r²SCAN+U+rVV10 gives Sr2CuO2I2 [I4/mmm] a total magnetic moment per atom of 0.00 μB/atom. r²SCAN+U predicts that Y4Mn5ZrO15 [P1] has a total magnetic moment per atom of 0.00 μB/atom. r²SCAN+rVV10 gives GdYPI2 [P3m1, #156] a total magnetic moment per atom of 0.00 μB/atom. r²SCAN gives Ti3V2Al3 [Immm, #71] a total magnetic moment per atom of 0.00 μB/atom. r²SCAN gives Eu2SiS4 [P21, #4] a total magnetic moment per atom of 2.00 μB/atom. r²SCAN+U predicts that NaTlNpCl5 [C2/c] has a total magnetic moment per atom of 0.50 μB/atom. r²SCAN+rVV10 gives Li3PaV2Te6 [C2/m, #12] a total magnetic moment per atom of 0.00 μB/atom. r²SCAN predicts that HfZrCoRh [F-43m, #216] has a total magnetic moment per atom of 0.42 μB/atom. r²SCAN+rVV10 predicts that Co2TaTe3 [P21/m, #11] has a total magnetic moment per atom of 0.00 μB/atom. r²SCAN gives AgCuF3 [C2/c] a total magnetic moment per atom of 0.00 μB/atom. r²SCAN gives CrPd6Cu [P4/mmm, #123] a total magnetic moment per atom of 0.00 μB/atom. r²SCAN gives La5Au2Zn [I4/mcm, #140] a total magnetic moment per atom of 0.10 μB/atom.